Ca3 Se2 Te1 (space group P-3m1); SCAN; average electron effective mass 0.39 m₀
Li1 Na2 O3 (space group Cm); r2SCAN; average electron effective mass 0.70 m₀
ordered LiIn<sub>0.5</sub>Al<sub>0.5</sub>Te<sub>2</sub> (space group I-4); r2SCAN; average electron effective mass 0.53 m₀
indium phosphate (space group I4<sub>1</sub>/amd); PBEsol; average electron effective mass 0.34 m₀
Al2 S1 Sn1 (space group I-42d); PBEsol; average electron effective mass 0.30 m₀
Bi2ScO4F (space group C2/m); BEEF-vdW; average electron effective mass 0.44 m₀
YBiS2Se (space group P2/m); MGGAC; average electron effective mass 0.36 m₀
barium indate (space group P4/mmm); PBEsol (remark: doubtful: the gap is so narrow that the bands may be inverted); average electron effective mass 0.17 m₀
Zn2Cd2SeTe3 (space group C2); r2SCAN; average electron effective mass 0.10 m₀
RbNaCaH4 (space group I4mm); r2SCAN; average electron effective mass 0.94 m₀
Ag1 Al1 Mg2 Se4 (space group I-42m); HSE06; average electron effective mass 0.19 m₀
Ge3 Mg1 S2 Se2 (space group R-3m); HSE06 (remark: doubtful); average electron effective mass 0.27 m₀
S3 Se2 Te1 Zn6 (space group C2); r2SCAN; average electron effective mass 0.16 m₀
As2 Rb4 Zn1 (space group R-3m); PBEsol; average electron effective mass 0.23 m₀
S1 Se2 Te3 Zn6 (space group P1); PBEsol; average electron effective mass 0.10 m₀
Cl1 Cs1 F6 (space group R-3m); HISS (remark: doubtful); average electron effective mass 2.08 m₀
Ba3 Ge1 O2 S3 (space group Cmm2); PBEsol; average electron effective mass 0.71 m₀
ordered Mg<sub>0.5</sub>Cd<sub>0.5</sub>SiS<sub>3</sub> (space group R3); PBEsol; average electron effective mass 0.48 m₀
F1 H4 Na5 (space group C2/m); HSE06; average electron effective mass 0.54 m₀
Al2 Mo1 O9 Sr3 (space group P-3m1); PBEsol; average electron effective mass 0.92 m₀
As2 Ca1 Mg1 Na2 (space group P-4m2); r2SCAN; average electron effective mass 0.17 m₀
Cu2 Ga1 Sc1 Te4 (space group I-4); PBEsol; average electron effective mass 0.56 m₀
ordered CsAl<sub>0.5</sub>Ga<sub>0.5</sub>F<sub>4</sub> (space group I4/mmm); PBEsol; average electron effective mass 0.54 m₀
ordered In<sub>0.5</sub>Ga<sub>0.25</sub>Al<sub>0.25</sub>Sb<sub>0.25</sub>As<sub>0.5</sub>P<sub>0.25</sub> (space group Cm); r²SCAN+D3(BJ); average electron effective mass 0.06 m₀
ordered Cd<sub>0.75</sub>Hg<sub>0.25</sub>S<sub>0.75</sub>Te<sub>0.25</sub> (space group Pc); r2SCAN; average electron effective mass 0.11 m₀
Cd4 Cs1 P3 (space group P4/mmm); PBEsol; average electron effective mass 0.25 m₀
As1 O6 Ra2 Y1 (space group Fm-3m); r2SCAN (remark: doubtful); average electron effective mass 0.54 m₀
Cd5 Mg2 Se2 Te5 (space group R3m); mBEEF; average electron effective mass 0.15 m₀
copper(I) dicyanamide (space group Cmcm); rev-vdW-DF2; average electron effective mass 0.38 m₀
scandium(III) telluride (space group R-3c); mBJ (remark: doubtful); average electron effective mass 0.93 m₀
Al1 As1 P1 Y1 (space group R3m); r2SCAN; average electron effective mass 1.46 m₀
CaMg2S3 (space group Immm); TASK (remark: doubtful); average electron effective mass 0.44 m₀